Calculated properties

* PbSi₉ (space group R3m), pressurized to 2 GPa: GFN1-xTB (tight binding) volume 23.0 Å³/atom
* CuBr₂ (cupric bromide) (space group P2₁/c): LDA density of states within about 0.2 eV of the Fermi level 0.658 states/eV per atom
* ordered Ba₀.₅Sr₀.₅TiO₃ (space group P4mm), +0.8% biaxial strain parallel to (001): PBE theoretical band gap 1.82 eV; vs experimental value: Ba0.5Sr0.5TiO3 (alloy, Pm-3m): optical gap = 3.2 eV (film, spin-coated at 8000 rpm on Si, annealed at 850 C, Tauc plot from reflectance)
* NaAsSeTe (space group R3m): PET-MAD-S 1.6 (machine-learned potential) volume 26.0 Å³/atom
* AlGa₃In₂P₆ (space group Cm), uniaxially strained by -3% along [010]: GFN1-xTB (tight binding) volume 22.9 Å³/atom
* ordered Cd₀.₅Zn₀.₅S (space group P4̄m2), uniaxially strained by -4.5% along [100]: PBE+D3 lowest optical phonon at the zone centre (negative if imaginary) 64.71 cm⁻¹
* ordered Cd₀.₇₅Hg₀.₂₅Te (space group P4̄3m): PBEsol lattice constant a 6.501 Å, density 6.334 g/cm³, mean distance to the nearest neighbour 2.814 Å, shortest distance from Hg to its first shell of neighbours 2.825 Å, longest distance from Hg to its first shell of neighbours 2.825 Å
* ordered Ge₀.₂₅Sn₀.₇₅S₁.₇₅Te₀.₂₅ (space group R3m): PBE density 4.351 g/cm³, mean distance to the nearest neighbour 2.547 Å, lattice constant a 7.686 Å, lattice constant c 17.47 Å, mean distance from the Ge site to its 6 nearest neighbours 2.465 Å
* VWSe₂Te₂ (space group P6̄m2): rev-vdW-DF2 density of states within about 0.2 eV of the Fermi level 0.338 states/eV per atom, spin polarisation near the Fermi level -20.21 %, largest spin moment on one atom 0.798 μB
* Ti₂NbHfO₈ (space group Pmmm): PBEsol density of states within about 0.4 eV of the Fermi level 0.395 states/eV per atom
* rock-salt LiBr (space group Fm-3m): PW91 theoretical band gap 4.91 eV; vs experimental value: band gap = 7.6 eV (NaCl structure)
* Ti4Co5Ni (space group P4/mmm): PBE (remark: doubtful) net magnetic moment 0.37 μB/atom